{"compound": "wurtzite InBi", "method": "derived from ABINIT (r²SCAN) and from the RPA on formation and cohesion (on r²SCAN's orbitals)", "RPA formation energy minus that of the density functional [eV per atom]": 0.09}
{"compound": "trigonal ScZrN", "space_group": "#156", "method": "r²SCAN", "formation enthalpy [eV per atom]": -1.4}
{"compound": "orthorhombic GaSnNO4", "space_group": "#31", "method": "r²SCAN+rVV10", "formation enthalpy [eV per atom]": -1.6}
{"compound": "ZnNi2ZrO5", "space_group": "P21/c", "method": "r²SCAN+U", "atomic volume [Å^3/atom]": 11}
{"compound": "Li2Ca2NdYF12", "space_group": "P1", "system": "(011) surface", "method": "r²SCAN", "surface energy σ [J/m²]": 0.8}
{"compound": "rhombohedral ZnScInSe4", "space_group": "#160", "method": "r²SCAN+rVV10", "net spin moment [μB per atom]": 0.0}
{"compound": "Li3Ba2EuBi3", "space_group": "P63/mcm", "method": "r²SCAN+rVV10", "remark": "the magnetic order is undecided", "maximum local magnetic moment [Bohr magnetons]": 6.97, "magnetisation μ0M [T]": 0.29, "E(lowest non-FM order) − E(FM) [meV per magnetic atom]": 0.0}
{"compound": "LuCuO3", "space_group": "P-1", "method": "r²SCAN+U", "G [GPa]": 66.7, "Young's modulus (Y) [GPa]": 175}
{"compound": "triclinic Sr3Cu2Tc3O10", "space_group": "#2", "method": "r²SCAN+U", "compression modulus [GPa]": 163}
{"compound": "BaGa2GeTe5", "space_group": "C2", "method": "r²SCAN", "ρ_calc [g/cm^3]": 5.26, "energy relative to competing phases [meV atom⁻¹]": 216, "energy of cohesion [eV per atom]": 3.09, "total density of states (TDOS) at EF [per eV per atom]": 0.02}
{"compound": "Ba2HfIrO6", "space_group": "Cmmm", "method": "r²SCAN", "formation enthalpy [eV per atom]": -2.5}
{"compound": "tetragonal BaAl2I8(1 1 0) surface", "space_group": "#118", "method": "r²SCAN", "remark": "perhaps lowered by a distortion", "surface energy σ [J/m²]": 0.1}
{"compound": "orthorhombic MnInMoO4", "space_group": "#74", "method": "r²SCAN+U", "net spin moment [μB per atom]": 0.0}
{"compound": "trigonal Li8Tl4Bi3Sb", "space_group": "#164", "system": "start: HSE06", "method": "G0W0 from HSE06 with spin-orbit coupling", "classification margin from one-shot GW [eV]": 0.42, "E_inv (G0W0, negative for inverted bands) [eV]": -0.42, "lasting inversion energy from one-shot GW [eV]": -0.42}
{"compound": "YScAl2O6", "space_group": "Pmc21", "method": "AFQMC on the volume (with the RPA's size correction)", "volume from auxiliary-field quantum Monte Carlo [Å^3/atom]": 9.78, "auxiliary-field quantum Monte Carlo correction to the volume [%]": 0.2, "B0 (AFQMC) [GPa]": 218}
{"compound": "tetragonal FeRhAl2", "space_group": "#123", "method": "r²SCAN", "formation enthalpy [eV per atom]": -0.7}
{"compound": "BaSrYBiO6", "space_group": "P42/n", "method": "r²SCAN", "theoretical smallest direct gap [eV]": 2.79}
{"compound": "1T-Sc2CCl2", "space_group": "#164", "method": "HSE", "theoretical energy gap [eV]": 1.6}
{"compound": "ScZn2Ga", "space_group": "Cmcm", "method": "r²SCAN", "formation enthalpy [eV per atom]": -0.4}
{"compound": "tetragonal Sr4Co3RuO12", "space_group": "#88", "method": "r²SCAN+U", "atomic volume [Å^3/atom]": 12}
{"compound": "V3(BO3)2", "space_group": "Pnnm", "method": "r²SCAN+U", "formation enthalpy [eV per atom]": -2.4}
{"compound": "monoclinic MnFeO3", "space_group": "#15", "method": "r²SCAN+U", "atomic volume [Å^3/atom]": 10}
{"compound": "monoclinic Na3BiO4(0 1 0) surface", "space_group": "#13", "method": "r²SCAN", "surface energy σ [J/m²]": 0.7}
{"compound": "monoclinic Li3Fe2SbO6", "space_group": "#8", "method": "r²SCAN+U", "maximum local magnetic moment [Bohr magnetons]": 3.45, "magnetisation μ0M [T]": 0.00, "E(lowest non-FM order) − E(FM) [meV per magnetic atom]": -3}
{"compound": "rhombohedral KBa3Sr4Ta2V6O24", "space_group": "#166", "method": "r²SCAN", "atomic volume [Å^3/atom]": 12}
{"compound": "triclinic Re(NH3)2O(OH)2·2H2O", "space_group": "#2", "method": "r²SCAN+rVV10", "G [GPa]": 16, "Young's modulus (Y) [GPa]": 42}
{"compound": "tetragonal Zn3O2Te", "space_group": "#139", "method": "r²SCAN+rVV10", "net spin moment [μB per atom]": 0.0}
{"compound": "hexagonal FeGa3O6", "space_group": "#187", "method": "r²SCAN+rVV10", "formation enthalpy [eV per atom]": -1.9}
{"compound": "triclinic BaHg2(AsO4)2", "space_group": "#2", "method": "HSE", "theoretical energy gap [eV]": 3.5}
{"compound": "monoclinic V2GeAs", "space_group": "#11", "system": "double counting: fixed, bands: pbesol, kelvin: 600", "method": "PBEsol+DMFT at 600 K with a fixed double counting, paramagnetic", "Eg (DMFT, paramagnetic) [eV]": 0.0, "DFT+DMFT mass enhancement factor": 1.86, "γ per formula unit (DMFT) [mJ/(mol K²)]": 19.7, "largest screened local moment along one axis from paramagnetic DMFT [Bohr magnetons]": 0.92, "largest instantaneous local magnetic moment along one axis from DMFT [Bohr magnetons]": 2.12}
{"compound": "cubic CsPbBSe3", "space_group": "#198", "method": "r²SCAN+rVV10", "ρ_calc [g/cm^3]": 5.21, "energy relative to competing phases [meV atom⁻¹]": 23, "energy of cohesion [eV per atom]": 3.78}
{"compound": "Ti7CrGa4", "space_group": "P63/mmc", "method": "r²SCAN", "atomic volume [Å^3/atom]": 16}